Computed values

With HSE06 (CP2K, on relaxed structures, arrangements: 3), we obtain for Si migration along the Si⁰-Si²⁺-NH path (NH replacing O) at the Si(001)/SiO2 interface (model A, entry 19, Si-Si bond length 2.35 Å, Si-O-Si bond angle 139°) a ΔE of the hop of -0.710 eV.

With HSE06 (VASP, on relaxed structures, arrangements: 3), we obtain for hydrogen diffusion via Si⁰–Si²⁺–O at the +1.0% strained Si(001)/SiO2 interface (model A, entry 30, d(Si–Si) = 2.39 Å, ∠Si–O–Si = 141°) for charge q = +1 a ΔE of the hop of 0.130 eV.

With r2SCAN (CP2K, relaxed, spin orbit: False), we obtain for interfacial arsenic migration via the Si⁰-Si²⁺-O route in Si(001)/SiO2 (structural model A, entry 8, d_Si-Si = 2.39 Å, θ_Si-O-Si = 136°) a ΔE of the hop of 1.64 eV.

Calculations on the boron atom moving along the Se–Si⁴⁺–O linkage, with selenium in place of one oxygen atom, at the interface between Si(001) and SiO2 (around site 27 of model B, Si–O–Si bond angles of 153° and 144°) with HSE06 (VASP, on relaxed structures, arrangements: 3) yield a ΔE of the hop of 1.33 eV.

Calculations on Si migration along the Si³⁺–Ge–Si⁴⁺ path (Ge replacing O) at the Si(001)/SiO2 interface (model A, across-type path 2, Si–O–Si angle 124°) with r2SCAN (CP2K, relaxed, force limit: 0.015) yield a ΔE of the hop of 0.240 eV.

Calculations on C diffusion via the O–Hf–NH path at the SiO2/Si(110) interface (Hf on the Si⁴⁺ site, NH on the O site, model A, around site 7, ∠Si–O–Si = 128° and 145°) with PET-MAD (a learned potential) yield a ΔE of the hop of -1.80 eV.

Calculations on B hopping along Si⁰-Si²⁺-O at a Si(001)/SiO2 interface, model A (entry 28: Si-Si 2.35 Å, Si-O-Si 141°) with HSE06 (CP2K, on relaxed structures, relaxer: hse06) yield a ΔE of the hop of 0.110 eV.

Calculations on Pb hopping along Si²⁺-S(for O)-Si³⁺ at a rough Si(001)/SiO2 interface (across 22: Si-O-Si 150°) with HSE06 (CP2K, on relaxed structures, arrangements: 3) yield a ΔE of the hop of -0.890 eV.

With r2SCAN (VASP, on a learned potential's structure, mesh: 2), we obtain for the interfacial O-Si⁴⁺-O hop of Ge in Si(110)/SiO2 (model D, site 28, θ(Si-O-Si) = 158°, 135°) a ΔE of the hop of -0.830 eV.

With HSE06, we obtain for P hopping along Si⁰-Si²⁺-O at a Si(111)/SiO2 interface, model A (entry 8: Si-Si 2.41 Å, Si-O-Si 130°) a ΔE of the hop of 1.15 eV.

With HSE06 (CP2K, on relaxed structures, arrangements: 3), we obtain for the O-Si⁴⁺-O pathway for silicon migration in thick Si(001)/SiO2 interface model A strained by +0.7% (around site 18, θ(Si-O-Si) = 136° and 129°) a ΔE of the hop of 0.780 eV.

Calculations on P hopping along O-Ge(for Si⁴⁺)-O at a Si(001)/SiO2 interface, model A (around 32: Si-O-Si 167° and 165°) with HSE06 (CP2K, on relaxed structures, auxiliary basis: admm-tzp, force limit: 0.015, spin orbit: False) yield a ΔE of the hop of -0.320 eV.

Calculations on Pb migration along Si¹⁺–O–Si⁴⁺ at the Si(110)/SiO2 interface (model A, crossing 8, Si–O–Si angle 135°) with HSE06 (CP2K, on relaxed structures, mesh: 1) yield a ΔE of the hop of 1.18 eV.

With HSE06 (VASP, on relaxed structures, arrangements: 3), we obtain for oxygen diffusion through the O-Si⁴⁺-O unit at site 1 of a-SiO2 model E (Si-O-Si bond angles 112° and 160°) a ΔE of the hop of -0.260 eV.

Calculations on P hopping along O-Si⁴⁺-CH2(for O) at a Si(111)/SiO2 interface, model A (around 36: Si-O-Si 159° and 132°) with HSE06 (CP2K, on relaxed structures) yield a ΔE of the hop of 0.03 eV.

Calculations on silicon diffusion via CH2 (in place of O) → Si⁴⁺ → O around site 19 of the Si(001)–SiO2 interface (model B, Si–O–Si bond angles of 145° and 144°) with PET-MAD (a learned potential) yield a ΔE of the hop of 1.93 eV.

Calculations on Se hopping along Si⁰-Si²⁺-O at a Si(001)/SiO2 interface, model A (entry 30: Si-Si 2.39 Å, Si-O-Si 141°) with HSE06 (VASP, on relaxed structures, arrangements: 3) yield a ΔE of the hop of 0.960 eV.

With HSE06 (CP2K, on a learned potential's structure, auxiliary basis: admm-tz2p, spin orbit: False), we obtain for the Pb jump along Si(0)–Ge–O with Ge substituted for Si(III) at the SiO2/Si(001) interface (model A, entry 1, r(Si–Si) = 2.39 Å, θ(Si–O–Si) = 118°, strain ε = +2.5%) a ΔE of the hop of -1.00 eV.

Calculations on S hopping along Si⁴⁺-O-Al(for Si⁴⁺) in amorphous SiO2, model B (across 1: Si-O-Si 114°) at -2.1% strain with charge -1 with r2SCAN (VASP, relaxed, arrangements: 8, force limit: 0.015) yield a ΔE of the hop of -0.290 eV.

Calculations on the C atom moving along O-Si⁴⁺-O around site no. 8 (Si-O-Si bridges of 129° and 153°) at the interface between Si(110) and SiO2 in structural model A under a strain of +4.0% with r2SCAN (CP2K, on a learned potential's structure) yield a ΔE of the hop of -0.640 eV.

Calculations on Li migration in the +1 charge state along O-Si⁴⁺-O at the Si(001)/SiO2 interface (model B, around site 22, Si-O-Si angles 150° and 152°) with PET-MAD (a learned potential) yield a ΔE of the hop of -0.540 eV.

Calculations on B hopping along Si⁰-Ge(for Si²⁺)-O at a Si(001)/SiO2 interface, model B (entry 32: Si-Si 2.38 Å, Si-O-Si 143°) at -5.0% strain with HSE06 (VASP, on relaxed structures, arrangements: 3) yield a ΔE of the hop of 1.49 eV.

Calculations on S hopping along Si⁰-Si²⁺-O at a Si(001)/SiO2 interface, model B (entry 55: Si-Si 2.36 Å, Si-O-Si 153°) at -1.5% strain with HSE06 yield a ΔE of the hop of 2.19 eV and an energy barrier for the hop of 3.25 eV.

Calculations on the Cs hop NH (O site) → Si⁴⁺ → O in a-SiO2 (model A, around site 116, Si-O-Si = 154° and 141°) with PET-MAD (a learned potential) yield a ΔE of the hop of 1.26 eV.